Ni(CH2CHCH2)2/SiH3N(CH3)2 thermal ALD process for Ni2Si on Ni-terminated δ-Ni2Si(100) (indexed with b < a < c), doses: 10 Pa for 2 s then 100 Pa for 10 s, with 5 s purges / a mean-field microkinetic model on optB88-vdW//rev-vdW-DF2 (worse than guessing on published processes) (remark: this model missed its lab check; growth from the precursor alone may be false; the precursor already loosens a ligand as it lands; the model has no sink for the precursor's carbon, so any that stays limits growth; saturation is unsure, as dense layers rebuild the surface; self-limited growth, off the film's composition, with solid C favoured) / net Ni deposition per ALD cycle at 100 °C: 0.72 atoms/nm² / net Si deposition per ALD cycle at 100 °C: 1.4 atoms/nm²
thermal ALD recipe for NiSi2 on silicon-terminated NiSi2(111) with Ni(iPr-dad)2 dosed before Si2H6, doses: 10 Pa for 2 s then 100 Pa for 10 s, with 5 s purges, iPr-dad: 1,4-diisopropyl-1,4-diazabutadiene / a mean-field microkinetic model on r²SCAN+rVV10//rev-vdW-DF2 (worse than guessing on published processes) (remark: this model missed its lab check; growth from the precursor alone may be false; the model has no sink for the precursor's carbon, so any that stays limits growth; self-limited growth, with solid C favoured) / net Ni deposition per ALD cycle at 400 °C: 0.18 atoms/nm² / net Si deposition per ALD cycle at 400 °C: 0.36 atoms/nm²